At the DFT-r2SCAN level, the v<sub>O</sub>–Si<sub>La</sub> complex in hexagonal La<sub>2</sub>O<sub>3</sub> (P-3m1) (charge +1, at a 4-fold site of O, C1 but nearly Cs symmetry, atom: the defect's Si, with 3 O as neighbours) shows an on-site force constant along the stiffest axis (all other atoms fixed) of 25.2 eV/Å², a second-largest eigenvalue of the single-atom Hessian (all other atoms frozen) of 20.9 eV/Å² and a minimum principal value of the onsite force-constant tensor Φ<sub>ii</sub> (all other atoms clamped) of 19.4 eV/Å².
At the DFT-r2SCAN level, the P<sub>Ge</sub> defect in α-quartz GeO<sub>2</sub> (charge +1, C2 symmetry, atom: the defect's P, with 4 O as neighbours) shows an on-site force constant along the stiffest axis (all other atoms fixed) of 65.3 eV/Å², a second-largest eigenvalue of the single-atom Hessian (all other atoms frozen) of 60.8 eV/Å² and a minimum principal value of the onsite force-constant tensor Φ<sub>ii</sub> (all other atoms clamped) of 58.5 eV/Å².
At the DFT-r2SCAN level, the H<sub>i</sub>–C<sub>B</sub> complex in cubic BN (charge 0, C3v symmetry, atom: the defect's C, with 1 H and 3 N as neighbours) shows an on-site force constant along the stiffest axis (all other atoms fixed) of 57.9 eV/Å², a second-largest eigenvalue of the single-atom Hessian (all other atoms frozen) of 42.1 eV/Å² and a minimum principal value of the onsite force-constant tensor Φ<sub>ii</sub> (all other atoms clamped) of 41.3 eV/Å².
According to DFT-r2SCAN, the N<sub>O</sub>–F<sub>O</sub> complex in anatase TiO<sub>2</sub> (charge 0, Cs symmetry, atom: the defect's N, with 3 Ti as neighbours) has an on-site force constant along the stiffest axis (all other atoms fixed) of 29.4 eV/Å², a second-largest eigenvalue of the single-atom Hessian (all other atoms frozen) of 18.7 eV/Å² and a minimum principal value of the onsite force-constant tensor Φ<sub>ii</sub> (all other atoms clamped) of 6.49 eV/Å².
According to DFT-r2SCAN, the Zn<sub>In</sub>–N<sub>O</sub> complex in bixbyite In<sub>2</sub>O<sub>3</sub> (charge -1, C1 symmetry, atom: the defect's N, with 3 In and 1 Zn as neighbours) has an on-site force constant along the stiffest axis (all other atoms fixed) of 21.4 eV/Å², a second-largest eigenvalue of the single-atom Hessian (all other atoms frozen) of 12.0 eV/Å² and a minimum principal value of the onsite force-constant tensor Φ<sub>ii</sub> (all other atoms clamped) of 4.57 eV/Å².
According to DFT-r2SCAN, the N<sub>O</sub> defect in Si<sub>2</sub>N<sub>2</sub>O (Cmc2<sub>1</sub>) (charge +1, Cs symmetry, atom: the defect's N, with 2 Si as neighbours) has an on-site force constant along the stiffest axis (all other atoms fixed) of 43.9 eV/Å², a second-largest eigenvalue of the single-atom Hessian (all other atoms frozen) of 6.03 eV/Å² and a minimum principal value of the onsite force-constant tensor Φ<sub>ii</sub> (all other atoms clamped) of 4.73 eV/Å².
At the DFT-r2SCAN level, Al on Zr's site next to N on O's site in monoclinic ZrO2 (P21/c) (charge +3, at a 3-fold site of O, C1 symmetry, atom: the defect's Al, with 4 O and 1 N as neighbours) shows an on-site force constant along the stiffest axis (all other atoms fixed) of 29.0 eV/Å², a second-largest eigenvalue of the single-atom Hessian (all other atoms frozen) of 20.8 eV/Å² and a minimum principal value of the onsite force-constant tensor Φ<sub>ii</sub> (all other atoms clamped) of 15.9 eV/Å².
According to DFT-r2SCAN, the N<sub>i</sub>–B<sub>Al</sub> complex in wurtzite AlN (charge +3, Cs symmetry, atom: the defect's B, with 3 N as neighbours) (remark: the structure may be metastable in r2SCAN) has an on-site force constant along the stiffest axis (all other atoms fixed) of 40.6 eV/Å², a second-largest eigenvalue of the single-atom Hessian (all other atoms frozen) of 38.4 eV/Å² and a minimum principal value of the onsite force-constant tensor Φ<sub>ii</sub> (all other atoms clamped) of 16.2 eV/Å².
According to DFT-r2SCAN, the Sc<sub>Mg</sub>–B<sub>Mg</sub> complex in magnesium oxide (MgO) (Fm-3m) (charge -1, Cs symmetry, atom: the defect's B, with 1 O, 2 Mg and 1 Sc as neighbours) has an on-site force constant along the stiffest axis (all other atoms fixed) of 27.8 eV/Å², a second-largest eigenvalue of the single-atom Hessian (all other atoms frozen) of 12.1 eV/Å² and a minimum principal value of the onsite force-constant tensor Φ<sub>ii</sub> (all other atoms clamped) of 9.06 eV/Å².
At the DFT-r2SCAN level, the O<sub>F</sub>–La<sub>Ca</sub> complex in fluorite CaF<sub>2</sub> (charge 0, C3v symmetry, atom: the defect's O, with 1 La, 3 Ca and 6 F as neighbours) shows an on-site force constant along the stiffest axis (all other atoms fixed) of 14.9 eV/Å², a second-largest eigenvalue of the single-atom Hessian (all other atoms frozen) of 8.22 eV/Å² and a minimum principal value of the onsite force-constant tensor Φ<sub>ii</sub> (all other atoms clamped) of 8.21 eV/Å².